Calculated properties

1. KCuTiSe2S (Cmcm): DFT-r2SCAN shear modulus of elasticity 28 GPa, E-modulus 68 GPa
2. Fe2AlB2 (P4/mbm, no. 127): DFT-r2SCAN heat of formation -0.3 eV/atom
3. calcite-type ScBO3 (R-3c), (10-14) surface: DFT-r2SCAN E_vac − E_VBM 7.1 eV
4. MoTcO6 (Fm-3m, no. 225): DFT-r2SCAN V/N 13 Å³ per atom
5. LiCu5Nb2S8(100) surface (I-4m2, no. 119): DFT-r2SCAN surface formation energy 0.5 J/m²
6. ZnUO4 (R-3m): DFT-PBEsol ρ 8.89 g/cc, energy relative to competing phases 99 meV atom⁻¹
7. Cs3KGe11Si12 (Pm-3n, no. 223): r²SCAN+rVV10 heat of formation 0.0 eV/atom
8. W4Te7Se (P63mc, no. 186): r²SCAN+rVV10 shear modulus of elasticity 32 GPa, E-modulus 77 GPa